Calculated properties

[a mean-field microkinetic model on rev-vdW-DF2 (worse than guessing on published processes)] thermal ALD of CoSi2 on Co/Si-terminated CoSi2(110) from Co(EtCp)2, then Si2Cl6, then H2, doses: 10 Pa for 2 s then 100 Pa for 10 s then 100 Pa for 10 s, with 5 s purges (remark: this model missed its lab check; growth from the precursor alone may be false; the model has no sink for the precursor's carbon, so any that stays limits growth; no growth of CoSi2, with solid SiC favoured; that may be false, as this functional puts deposition too far uphill; not yet steady): net growth per cycle (GPC) of Co at 300 °C = 0.0078 atoms/nm², net growth per cycle (GPC) of Si at 300 °C = 0.016 atoms/nm²
[a mean-field microkinetic model on optB88-vdW//rev-vdW-DF2 (worse than guessing on published processes)] thermal ALD of Co on Co(0001) with an Co(tmeda)Cl2 half-cycle followed by an O2 half-cycle, doses: 10 Pa for 2 s then 100 Pa for 10 s, with 5 s purges, tmeda: tetramethylethylenediamine (remark: this model missed its lab check; the model has no sink for the precursor's carbon, so any that stays limits growth; no growth of Co, with solid Co3O4 favoured; that may be false, as this functional puts deposition too far uphill): net growth per cycle (GPC) of Co at 300 °C = 0.00 atoms/nm², net growth per cycle (GPC) of Co at 400 °C = 0.00 atoms/nm²
[a mean-field microkinetic model on rev-vdW-DF2 (worse than guessing on published processes)] thermal ALD of CoSi on Co/Si-terminated CoSi(100) from Co2(CO)8, then SiH3CH3, doses: 10 Pa for 2 s then 100 Pa for 10 s, with 5 s purges (remark: this model missed its lab check; growth from the precursor alone may be false; the model has no sink for the precursor's carbon, so any that stays limits growth; saturation is unsure, as dense layers rebuild the surface; no growth of CoSi, with solid C favoured; that may be false, as this functional puts deposition too far uphill; not yet steady; a gap in growth may be false, as a full layer can jam in the model): net growth per cycle (GPC) of Co at 200 °C = 0.016 atoms/nm², net growth per cycle (GPC) of Si at 200 °C = 0.032 atoms/nm²